First-principles data

PBEsol on r²SCAN geometries run on RuAl in Pm-3m, dissolved Hf, rich limits set by the pure elements or spontaneous vacancies, ignoring other compounds (remark: the same calculation in r2SCAN missed its lab check; this route is in doubt) finished: equilibrium activation energy Q for diffusion via Ru vacancies in the Ru-rich limit, measured from its lowest-energy site = 5.92 eV, equilibrium activation energy for diffusion by the Al vacancy mechanism, relative to its most stable site (Ru-rich limit) = 5.90 eV, equilibrium activation energy for diffusion by the Ru vacancy mechanism, relative to its most stable site (Al-rich limit) = 2.75 eV, equilibrium activation energy Q for diffusion via Al vacancies in the Al-rich limit, measured from its lowest-energy site = 7.74 eV